DFT results

[r²SCAN+SOC] Sc₃Hf₂AlRh₆ (Immm), under biaxial strain of -3.6% in the (010) plane: density of states within about 0.4 eV of the Fermi level = 0.438 states/eV per atom, energy relative to the unstrained cell = 5.052 meV/atom, mean in-plane stress, positive in tension = -2.928 GPa
[DFT-PBEsol] HfTi2C3 (P-3m1), at 5 GPa: density of states within about 0.4 eV of the Fermi level = 0.136 states/eV per atom
[r²SCAN+SOC] FeMoAl (P-3m1) (remark: not the ground state): density of states within about 0.4 eV of the Fermi level = 0.566 states/eV per atom, largest spin moment on one atom = 2.256 μB, largest orbital moment on one atom, in size = 0.033 μB
[DFT-PBEsol] Ba2As (I4/mmm): density of states within about 0.4 eV of the Fermi level = 0.638 states/eV per atom
[vdW-DF] Pd₃Te₂ (R32): density of states within about 0.4 eV of the Fermi level = 0.484 states/eV per atom
[DFT (LDA)] CuAlSeS (Cm): density of states within about 0.4 eV of the Fermi level = 0.151 states/eV per atom, energy of mixing from CuAlSe2 and CuAlS2 in the P3m1 structure = 13.21 meV/atom
[HISS] Y₃Co₂Ni (P4/mmm): density of states within about 0.4 eV of the Fermi level = 0.419 states/eV per atom, spin polarisation near the Fermi level = 22.29 %, largest spin moment on one atom = 1.585 μB
[DFT (r2SCAN)] HfW₂N₃ (R32): density of states within about 0.4 eV of the Fermi level = 0.351 states/eV per atom